{"compound": "m-zirconia", "system": "Nb_Zr-F_i pair, charge -2, spin 1, about C1 symmetry, nucleus: Zr with 7 O at 2.03 to 2.30 Å, 3.39 Å from the atom with the most spin", "method": "PBEsol on HSE06 geometries", "remark": "not checked against measurements; the sign means little, as η is near 1", "quadrupolar coupling constant of ⁹¹Zr [MHz]": 33.0}
{"compound": "HZO (HfZrO4)", "space_group": "Pc, no. 7", "system": "F_O-N_O pair, polar orthorhombic phase, Hf and Zr in alternate (001) planes, charge +1, spin 1/2, on the O site with 1 Hf and 2 Zr at a mean 2.11 Å and the O site with 2 Hf and 1 Zr at a mean 2.11 Å, about C1 symmetry, nucleus: Zr with 6 O at 2.03 to 2.30 Å and 1 N at 2.22 Å, 2.22 Å from the atom with the most spin", "method": "r2SCAN on HSE06 geometries", "remark": "this charge is never the stable one; the sign means little, as η is near 1", "quadrupolar coupling constant of ⁹¹Zr [MHz]": 16.5}